crystal  system  functional  remark  result
N on O's site with added H near the interface of amorphous Al2O3 on amorphous InGaZn4O7  0.3 Å into the amorphous Al2O3 from interface 1  HSE06  one site in one model; a metastable level; includes a wider rearrangement of the stack; this method missed its lab check  (+3/+2) charge transition level above the VBM of amorphous InGaZn4O7 1.19 eV
interstitial F near the interface of amorphous HfO2 on amorphous InGaZn4O7  4.6 Å into the amorphous HfO2 from interface 1, bonded to 2 Hf at charge +1, bonded to 3 Hf at charge -1  TASK  one site in one model; a metastable level in HSE06; includes a wider rearrangement of the stack; involves a charge at which the stack's own anions bond to each other; its depth differs with its charge; the same calculation in HSE06 missed its lab check  (+1/0) charge transition level above the VBM of amorphous InGaZn4O7 0.52 eV